Calculated properties

formula	symmetry	case	method	remark	result	observed
NaFeO2	C2/m	+1.6% biaxial strain in the (100) plane	DFT-PBE	-	largest atomic spin magnetic moment 3.832 μ_B; strain-induced change in total energy 2.909 meV atom⁻¹; average in-plane stress (tensile positive) 3.081 GPa	unstrained NaFeO2 (β, Pna21): ordered moment 4.2 μB (for Fe, 290 K)
CoCr2O4	F-43m	on the lattice of CoGa2O4	DFT-PBE	-	largest atomic spin magnetic moment 2.829 μ_B	-
CaCuV4O12	#2	ε_biax = -1.5% in the (001) plane	DFT (LDA)	-	largest atomic spin magnetic moment 0.000 μ_B	-
Ba2TiVS6	P-3m1	-	DFT-PBEsol	-	largest atomic spin magnetic moment 0.283 μ_B	-
Zr3V9Ge10	#8	-	DFT-PBE	-	largest atomic spin magnetic moment 0.700 μ_B	-
TiVO4	#11	-2% [010] uniaxial strain	DFT-PBEsol	-	largest atomic spin magnetic moment 0.649 μ_B; strain-induced change in total energy 1.596 meV atom⁻¹; axial stress under uniaxial loading (tensile positive) -1.465 GPa	-
BaFe2S4	P6322	-	PBEsol+U	-	largest atomic spin magnetic moment 3.501 μ_B	-
BaTi2V2O9	Pmmn	-	DFT-r2SCAN	-	largest atomic spin magnetic moment 1.060 μ_B	-
Cr2Mn3Fe	#38	-	DFT-PBE	-	largest atomic spin magnetic moment 0.120 μ_B	-
Mg3NiSi2O8	#26	-	DFT-r2SCAN	-	largest atomic spin magnetic moment 1.720 μ_B	-
Cr4OS3Cl4	Pmm2	on the lattice of Cr4OS3Br4	DFT (LDA)	-	largest atomic spin magnetic moment 3.278 μ_B	-
VTe2	#205	-	DFT-r2SCAN	-	largest atomic spin magnetic moment 2.562 μ_B	-
cubic CaVO3	-	9 GPa	DFT-PBE	doubtful	largest atomic spin magnetic moment 0.299 μ_B	-
CuMn2InTe4	#121	-	rSCAN	-	largest atomic spin magnetic moment 4.275 μ_B	-
K3Ni2Nb3O12	P31m	-	PBE+U	-	largest atomic spin magnetic moment 1.780 μ_B	-
Li2NiV3O10	Pm	-	PBE+U	-	largest atomic spin magnetic moment 2.000 μ_B	-
WVSeTe3	P3m1	-	r2SCAN+rVV10	-	largest atomic spin magnetic moment 1.149 μ_B	-
Co2WMoO8	P2	-	DFT-HSE06	-	largest atomic spin magnetic moment 2.716 μ_B	-
MnZnTe2	Cm	-	DFT-HSE06	-	largest atomic spin magnetic moment 4.434 μ_B	-
Gd2O3	P-3m1	on the lattice of Y2O3	DFT-PBEsol	-	largest atomic spin magnetic moment 6.774 μ_B	-
SrNi2B2O6	#140	-	PBE+U	-	largest atomic spin magnetic moment 1.770 μ_B	-
Cs2Na2VO4	#12	-	PBE+U	-	largest atomic spin magnetic moment 0.960 μ_B	-
EuFeC4	Pbam	-	PBE+U	-	largest atomic spin magnetic moment 6.800 μ_B	-
thortveitite-type Cu2P2O7	-	in the Mn2P2O7 lattice	DFT-HSE06	-	largest atomic spin magnetic moment 0.829 μ_B	-
MnTl2V2O8	#100	-	DFT-r2SCAN	-	largest atomic spin magnetic moment 2.530 μ_B	-
Gd2NiGa12	P4/nbm	-	PBE+U	-	largest atomic spin magnetic moment 6.930 μ_B	-
kieserite-type H2CoSeO5	-	-	DFT-PBE	-	largest atomic spin magnetic moment 2.599 μ_B	-
Li2FeO3	#36	ε_biax = -1% in the (100) plane	DFT-PBEsol	-	largest atomic spin magnetic moment 2.630 μ_B; strain-induced change in total energy 1.278 meV atom⁻¹; average in-plane stress (tensile positive) -1.590 GPa	-
Ti2RuFeO6	#146	-	LDA+U	-	largest atomic spin magnetic moment 3.605 μ_B	-
NaMnHg2F7	#74	-	PBE+U	-	largest atomic spin magnetic moment 4.690 μ_B	-
CoC2N2S2	-	two-dimensional crystal, +1.5% in-plane uniaxial strain perpendicular to the shortest lattice vector	HSE03	-	largest atomic spin magnetic moment 0.908 μ_B	-
Sr3Ni8Sn4	#186	-	DFT-PBE	-	largest atomic spin magnetic moment 0.000 μ_B	-